Simulation summary

Crystal, Space group, System, Method, Remark, Result
Ga2AlP3, #119, at 8 GPa, GFN1-xTB (tight binding), -, volume 20 Å³/atom
Co4Pt3Pd, #47, at 8 GPa, LDA, -, density of states within about 0.2 eV of the Fermi level 1.161 states/eV per atom; spin polarisation near the Fermi level -52.91 %; largest spin moment on one atom 1.717 μB
ZrW3Si4, Pmm2, +1.5% shear strain between [001] and [010], PBE, -, density of states within about 0.2 eV of the Fermi level 0.420 states/eV per atom
PbHgSe2, P3m1, -, RPBE, -, calculated smallest direct gap 0.824 eV
half-Heusler NbCoSb, #216, -, vdW-DF2, "doubtful: the average over energy may be far from the value at the Fermi level itself, and can even change the other way", density of states within about 0.2 eV of the Fermi level 1.877 states/eV per atom
Ba2ScTaO6, #123, +1% uniaxial deformation along [100], SevenNet-l3i5 (machine-learned potential), -, "energy relative to the unstrained cell 1.086 meV/atom; uniaxial stress, positive in tension 2.372 GPa"
β-zinc pyrovanadate, #12, -, LDA, -, hole mass (harmonic mean over directions) 1.806 m_e
Mn2VSbS5, -, 2D sheet, HSE06, -, net moment 1.3 μB/atom
Ta2O5, Cm, +1.5% uniaxial strain along [001], PBE, -, "hole mass (harmonic mean over directions) 2.284 m_e; energy relative to the unstrained cell 2.406 meV/atom; uniaxial stress, positive in tension 4.113 GPa"
In3GaSe3S, -, 2D sheet, revPBE+D3(BJ), -, electron affinity 4.1 eV
LaScH6, #166, -, PET-OMat-S (machine-learned potential), -, energy of formation -0.5 eV/atom
lead zirconate (PbZrO3), #38, -, PBEsol, -, calculated band gap 2.6 eV